Calculated properties

[r2SCAN+rVV10] amorphous SiO₂ with 4.1 OH/nm², reaction O-H* + HfCp2Me2 → O-Hf(C5H5)2Me* + CH4 (HfCp2Me2 = bis(cyclopentadienyl)dimethylhafnium) at a full inhibitor layer of acetic acid (bound by AcOH + OH* → C2H3O2* + H2O; 3.4 per nm²), less one molecule per cell,, 1.45 nm² cell (remark: one patch of a glass that a learned potential made; the slab has a lower form): H–C distance between the reacting atoms in the transition state = 1.35 Å, Hf–O distance between the reacting atoms in the transition state = 2.96 Å, O–H distance between the reacting atoms in the transition state = 1.27 Å, Hf–C distance between the reacting atoms in the transition state = 2.39 Å
[r2SCAN+rVV10] amorphous Al₂O₃ with 7.2 OH/nm², reaction O-H* + Mo(PhEt)2 → O-Mo(PhEt)(PhEt·H)* (Mo(PhEt)2 = bis(ethylbenzene)molybdenum) at a full inhibitor layer of (dimethylamino)trimethylsilane (bound by SiMe3(NMe2) + H* → SiC3H9* + C2H7N; 2.7 per nm²), less one molecule per cell,, 1.11 nm² cell (remark: one patch of a glass that a learned potential made; the slab has a lower form): H–C distance between the reacting atoms in the transition state = 1.33 Å, Mo–O distance between the reacting atoms in the transition state = 2.09 Å, O–H distance between the reacting atoms in the transition state = 1.28 Å, Mo–C distance between the reacting atoms in the transition state = 3.06 Å